DFT results

* HfTiBS (P63mc): DFT-r2SCAN calculated band gap 0.00 eV